Computed values

Q: What does PBEsol give for Al3 Cu1 In2 Se8 (space group P-4)?
A: The median optical transition energy E$_{med}$ is 4.590 eV.

Q: What does r2SCAN give for Au1 O2 Rh1 (space group R-3m) (+3.6% shear strain between [1-100] and [0001])?
A: The median optical transition energy E$_{med}$ is 3.485 eV, the strain energy is 1.570 meV per atom and the shear stress τ is 1.095 GPa.